DFT results

tetragonal Ta7Mo [P4/mmm], W_Mo center, on 1 of 4 sublattice sites; HSE06; density of states within about 0.4 eV of the Fermi level: 0.978 states/eV per atom
(10-10)-oriented hexagonal Ti3Mo3Ge2Si surface [P-62m], film thickness 18.1 Å; HSE06; work function: 4.25 eV
(110)-oriented orthorhombic Nb2CN surface [Cmc2_1], film thickness 4.1 Å; PBEsol; surface energy: 2.66 J/m2
(101)-oriented tetragonal Sr2PdIn2Sn4 surface [I4/mmm], film thickness 22.7 Å; r²SCAN+D3(BJ)-ATM; work function: 3.82 eV
(11-20)-oriented rhombohedral KTaO3 surface [R-3], film thickness 8.1 Å; HSE06; calculated band gap: 5.86 eV; vs experiment: bulk KTaO3 (perovskite, cubic, Pm-3m): band gap = 3.62 eV (286 K, second of two analyses, Faraday effect)
BeCdSe2 [Pmn21], (100) surface, 11.7 Å film; r²SCAN+SOC (remark: doubtful: it includes the strain energy of another functional's geometry); surface energy: 0.32 J/m2
fluorite-type AuAl2; r²SCAN+SOC; density of states within about 0.2 eV of the Fermi level: 0.283 states/eV per atom; mean Fermi velocity: 10.59 10⁵ m/s
tetragonal V4PdS8 [I-4m2], O_i× center, vs. pure elements, 26 atoms/cell; LDA (remark: doubtful: it includes the strain energy of another functional's geometry); formation energy: -1.61 eV
(001)-oriented orthorhombic NbAu2 surface [Cmcm], film thickness 12.0 Å; HSE06 (remark: doubtful: it includes the strain energy of another functional's geometry); surface energy: 1.15 J/m2
trigonal Ga2AlAs3 [P31m]; HSE06; lattice constant a: 6.942 Å; lattice constant c: 6.597 Å; density: 4.719 g/cm³; mean distance to the nearest neighbour: 2.457 Å; shortest distance between two atoms: 2.455 Å
Ni3P, (001) film, approx. thickness 10 Å, Co instead of the outermost Ni; PBEsol; mean distance to the nearest neighbour: 2.190 Å; height between the outermost atoms: 8.717 Å; distance from a replaced site to the nearest atom of the rest of the film: 2.131 Å
cubic MgZr3O [Pm-3m], B_O center, on 1 of 8 sublattice sites; r2SCAN; lattice constant a: 4.527 Å; mean distance from the doped site to its 6 nearest neighbours: 2.291 Å; change in volume per atom: 1.444 %